When Ca₃Mg₇Cu₂ [R3̄m, #166] is calculated with r2SCAN, the ε″ (interband, 3 eV) is 4.3 and the ε″ (interband, 5 eV) is 2.6.
When MgPt9In2 [P4/mmm] is calculated with r2SCAN, the ε″ (interband, 3 eV) is 13 and the ε″ (interband, 5 eV) is 6.4.
We ran r2SCAN on YPt2Cu [P4/mmm] and found that its ε″ (interband, 0.5 eV) is 5.2, its ε″ (interband, 0.75 eV) is 12, its ε″ (interband, 1 eV) is 22, its ε″ (interband, 1.25 eV) is 29, its ε″ (interband, 1.5 eV) is 49 and its ε″ (interband, 2 eV) is 29.
We ran r2SCAN+rVV10 on Y₅Te₆ [C2/m, #12] and found that its ε″ (interband, 0.5 eV) is 14, its ε″ (interband, 0.75 eV) is 13, its ε″ (interband, 1 eV) is 4.6, its ε″ (interband, 1.25 eV) is 2.1, its ε″ (interband, 1.5 eV) is 1.3 and its ε″ (interband, 2 eV) is 1.1.
When Ta₂AlB₆ [P6/mmm, #191] is calculated with r2SCAN, the ε″ (interband, 3 eV) is 16 and the ε″ (interband, 5 eV) is 8.4.
When YNiSn [Pnma, #62] is calculated with r2SCAN, the ε″ (interband, 3 eV) is 11 and the ε″ (interband, 5 eV) is 8.4.
When Ca₇Pd₂Ag₂ [Imm2, #44] is calculated with r2SCAN, the ε″ (interband, 0.5 eV) is 68, the ε″ (interband, 0.75 eV) is 41, the ε″ (interband, 1 eV) is 39, the ε″ (interband, 1.25 eV) is 28, the ε″ (interband, 1.5 eV) is 17 and the ε″ (interband, 2 eV) is 6.6.
When CaAu₉Bi₂ [R3̄m, #166] is calculated with r2SCAN, the ε″ (interband, 0.5 eV) is 77, the ε″ (interband, 0.75 eV) is 49, the ε″ (interband, 1 eV) is 43, the ε″ (interband, 1.25 eV) is 31, the ε″ (interband, 1.5 eV) is 24 and the ε″ (interband, 2 eV) is 19.
When Rh₂NiGa [P4/mmm, #123] is calculated with r2SCAN, the ε″ (interband, 0.5 eV) is 41, the ε″ (interband, 0.75 eV) is 36, the ε″ (interband, 1 eV) is 35, the ε″ (interband, 1.25 eV) is 35, the ε″ (interband, 1.5 eV) is 28 and the ε″ (interband, 2 eV) is 28.
When SrAuZn [P-6m2] is calculated with r2SCAN, the ε″ (interband, 0.5 eV) is 71, the ε″ (interband, 0.75 eV) is 25, the ε″ (interband, 1 eV) is 9.5, the ε″ (interband, 1.25 eV) is 6.7, the ε″ (interband, 1.5 eV) is 14 and the ε″ (interband, 2 eV) is 13.
We ran r2SCAN+rVV10 on Y₂MgBi [P4/mmm, #123] and found that its ε″ (interband, 3 eV) is 13 and its ε″ (interband, 5 eV) is 6.7.
When YAgGa₂ [Cmcm, #63] is calculated with r2SCAN, the ε″ (interband, 3 eV) is 15 and the ε″ (interband, 5 eV) is 6.7.
We ran r2SCAN on Ba2RhPtSn4 [Amm2] and found that its ε″ (interband, 3 eV) is 12 and its ε″ (interband, 5 eV) is 6.6.
When VRuRhZn [F4̄3m, #216] is calculated with r2SCAN, the ε″ (interband, 0.5 eV) is 29, the ε″ (interband, 0.75 eV) is 28, the ε″ (interband, 1 eV) is 35, the ε″ (interband, 1.25 eV) is 40, the ε″ (interband, 1.5 eV) is 48 and the ε″ (interband, 2 eV) is 47.
When VCuGe₂ [P4/nmm, #129] is calculated with r2SCAN, the ε″ (interband, 0.5 eV) is 29, the ε″ (interband, 0.75 eV) is 31, the ε″ (interband, 1 eV) is 24, the ε″ (interband, 1.25 eV) is 28, the ε″ (interband, 1.5 eV) is 36 and the ε″ (interband, 2 eV) is 29.
We ran r2SCAN on Ba₃Al₂Ge₂ [C2/m, #12] and found that its ε″ (interband, 3 eV) is 14 and its ε″ (interband, 5 eV) is 5.3.